At the transition-state theory on HSE06-D3(BJ)//r2SCAN+rVV10 level, the reaction Ru(dmbd)(CO)2* + H2 → Ru(dmbd)(CO)2(H2) (which leaves the surface) on amorphous Si3N4 with 4.3 NH2 and 4.3 NH per nm², carrying the product of Ru(dmbd)(CO)3 → Ru(dmbd)(CO)2* + CO (1.16 nm² cell, gas at 10 Pa) (remark: not checked against measurements; its edge-sharing tetrahedra may be unusually reactive; one patch of a glass that a learned potential made; the slab has a lower form) shows a log10 of the net rate per site in s⁻¹ at 150 °C, for this reaction in the absence of competing ones of -7.6, a log10 of the net rate per site in s⁻¹ at 250 °C, for this reaction in the absence of competing ones of -5.2, a log10 of the net rate per site in s⁻¹ at 350 °C, for this reaction in the absence of competing ones of -3.5 and a log10 of the net rate per site in s⁻¹ at 450 °C, for this reaction in the absence of competing ones of -2.3.
According to RPBE//r2SCAN+rVV10, the reaction SiH3CH3(g) → SiH2CH3* + H* (dissociative adsorption) at the two atoms of the upper terrace's last dimer (bare Si and bare Si) on clean stepped Si(001)-2×1 with rebonded SB steps (4.73 nm² cell) (remark: not checked against measurements; the steps were kept buckled, though a level form with spins is lower in some methods) has a reaction energy from separated reactants to product of -1.64 eV.
At the rev-vdW-DF2//r2SCAN+rVV10 level, the etch step *Hf + *OH + HBr(g) → *Hf-Br + H2O(g) (HBr turning OH into H2O) on hydroxylated (-111) surface of monoclinic HfO2, with 2.3 terminal OH, 2.3 bridging OH and 2.3 H2O per nm² (1.31 nm² cell) (remark: not checked against measurements; no saddle was found) shows an overall energy barrier, desorption included (largest energy rise from any state to any later state) of 1.00 eV.
At the r2SCAN with semicore states level, the 96 O atoms in amorphous InGaZnO4 of low density (4.75 g/cm³) (defect-free, quenched sample 1) (remark: such values missed their lab check; a learned potential made the glass) shows a mean absolute C_Q(¹⁷O) (all sites) of 4.26 MHz, a mean abs(C_Q) of ¹⁷O (71 sites, O–metal CN = 3) of 4.76 MHz and a mean abs(C_Q) of ¹⁷O (25 sites, O–metal CN = 4) of 2.84 MHz.
At the rev-vdW-DF2 level, the surface reaction CHCHCCHO_ads → CHCHCCO_ads + H_ads on single-crystal Ru(10-15) (remark: this method missed its lab check) shows an E_TS − E_IS, with the adsorbed reactant as initial state of 0.73 eV.
According to r2SCAN+rVV10, the reaction iPrOH → OiPr* + H* (by O-H scission, opening one of the surface's Si-O bonds; iPrOH = isopropanol) on non-crystalline SiO2 with 4.1 surface OH groups per square nanometer (1.45 nm² cell) (remark: one patch of a glass that a learned potential made; the slab has a lower form) has a d_TS(H–O) of the bond formed in the reaction of 1.17 angstrom, a d_TS(O–Si) of the bond formed in the reaction of 1.74 angstrom, an O–H separation at the saddle point for the bond that breaks of 1.23 angstrom, an O–Si separation at the saddle point for the bond that breaks of 1.90 angstrom and a lower bound on the imaginary frequency of the transition state of 966 cm^-1.
According to GGA-PBEsol, Al on Pt's site in a stack of amorphous HfO2 between Pt(111) electrodes (in the electrode's outer plane at interface 1, at a site bonded to 1 O + 9 Pt, 9.9×10¹³ per cm²) (remark: one site in one model; not checked against measurements) has a formation energy at the electrode's Fermi level (against fcc Al and fcc Pt) of -2.73 eV.
At the r2SCAN+rVV10 level, HfO2 (polar orthorhombic Pca2₁) doped with Er on 18.8% of the cation sublattice and charge-balanced by vacancies on 4.69% of O sites (stress-free, one quasi-random Hf26Er6O61 cell, single domain, axis 1 the long one and 3 along the polarization as counted from fluorite) (remark: not checked against measurements; the polar phase is strongly distorted) shows a piezoelectric tensor component e31 of 0.97 C/m², a piezoelectric tensor component e32 of 0.06 C/m², a piezoelectric tensor component e15 of 0.35 C/m² and a piezoelectric tensor component e24 of 0.70 C/m².
At the transition-state theory on rev-vdW-DF2//r2SCAN+rVV10 level, the reaction O-AlMe2* + H2O → O-AlMe(OH)* + CH4 (co-reactant's ligand exchange; following O-H* + AlMe3 → O-AlMe2* + CH4; the grafted Al is bonded to one O and one OH of the surface) on hydroxyl-covered α-Al2O3(0001) surface bearing 15.3 bridging OH groups nm⁻² (1.37 nm² cell) (remark: r2SCAN+rVV10 missed its lab check on barriers) shows a log k (base 10, s⁻¹) referenced to the adsorbed state, T = 300 °C of 7.3 and a log k (base 10, s⁻¹) referenced to the adsorbed state, T = 400 °C of 7.9.
At the ωB97M-V//ωB97X-D3(BJ) level, the gas-phase unimolecular decomposition of the NbI2 cation to NbI + I⁺ (remark: not checked against measurements; includes a large, rough spin-orbit shift) shows a dissociation energy at 0 K of 5.96 eV.
At the HSE level, La2Ni3 (Cmce, orthorhombic) (r2SCAN structure, axes a < c < b) shows a resistivity–mean free path product for transport along a, constant-λ approximation of 21.4 ×10⁻¹⁶ Ω m², a product of bulk resistivity and electron mean free path for current along b, with constant mean free path of 19.2 ×10⁻¹⁶ Ω m², a (ρ₀λ)_c, constant mean free path of 16.4 ×10⁻¹⁶ Ω m² and a resistivity times electron mean free path (same λ for all states, from the directional mean of the conductivity) of 18.7 ×10⁻¹⁶ Ω m².
According to r²SCAN, interstitial F in amorphous In-Ga-Zn oxide (In:Ga:Zn = 3:2:1) (charge -1, as a fluoride ion, with F bonded to Ga at 1.91 Å, In at 2.49 Å) (remark: a learned potential made the glass) has a highest harmonic vibrational frequency of the defect atoms (host fixed) of 392 cm^-1 and a net Bader charge of that fluorine atom of -0.80 e.
According to r²SCAN, a C dopant on an O site complexed with a F dopant on an O site (C_{O}–F_{O}) in HfZrO4 (Pc, monoclinic) (an ordered alloy, in its lowest form at each charge) (remark: not checked against measurements) has a P_min (q = +1, E_F at VBM), lowest principal value of the elastic dipole tensor P_ij (P > 0 for expansion) of 3.7 eV, an intermediate principal double-force moment of the defect (elastic dipole, positive = expansive), charge +1, Fermi level at the top of the valence band of 10.9 eV and a largest principal value of the elastic dipole tensor in charge state +1 with the Fermi level at the VBM (positive for lattice expansion) of 15.1 eV.
According to harmonic transition-state theory on RPBE//rev-vdW-DF2, SiH2* ⟶ SiH* + H* at the Si-terminated (011) facet of IrSi (lattice constants b < a < c) (remark: no saddle, as the path falls straight to the products) has a 200 °C forward rate constant, log10(k/s⁻¹) of 8.3, a 300 °C forward rate constant, log10(k/s⁻¹) of 9.1, a 400 °C forward rate constant, log10(k/s⁻¹) of 9.6 and a log10 of the site-normalized backward rate constant in s⁻¹ at unit coverages, 300 °C of 8.2.
According to r2SCAN+rVV10 + transition-state theory with a kT/h prefactor, V_O near the SiO2/Si0.75Ge0.25(001) interface, Si0.75Ge0.25 strained to Si (0.1 Å into the amorphous SiO2 from interface 1, total charge 0, reaction: Si-Si + HF → Si-F + H-Si) (remark: one path at one site in one model; not checked against measurements) has a log10 of the ZPE-corrected forward rate constant in s⁻¹ at 125 °C of -5.4, a log10 of the ZPE-corrected forward rate constant in s⁻¹ at 400 °C of 2.3, a zero-point-corrected log10 of the reverse reaction rate in s⁻¹ at 125 °C of -22.1 and a zero-point-corrected log10 of the reverse reaction rate in s⁻¹ at 400 °C of -7.6.
According to CCSD(T)//ωB97X-D3(BJ), the gas-phase dissociative electron attachment e⁻ + SiMe2(NC4H8) → SiMe(NC4H8) + CH3⁻ (ligand: pyrrolidino) (remark: not checked against measurements) has a 0 K thermochemical threshold energy of 1.93 eV.